Simulation summary

According to PET-MAD-S 1.6 (machine-learned potential), a substitutional rhenium impurity in cubic palladium (#225) (substituted fraction x = 1/27) has a substitutional energy of -0.23 eV.
At the DFT-PBEsol level, aluminum on the manganese site in defect chalcopyrite manganese selenogallate (substituted fraction x = 1/5) shows a substitutional energy of -0.67 eV.